## SiBr2Cl* on ScSi(010) (Sc/Si termination, cell with c < a < b)
rev-vdW-DF2 results
remark: the program warned about an electronic state; some starts fell apart, so it may be short-lived
shortest bond from adsorbate Si to surface Sc: 2.70 Å
shortest bond from adsorbate Br to surface Sc: 2.73 Å
Cl-Si bond length within the adsorbate: 2.13 Å
longest Si-Br bond length within the adsorbate: 2.65 Å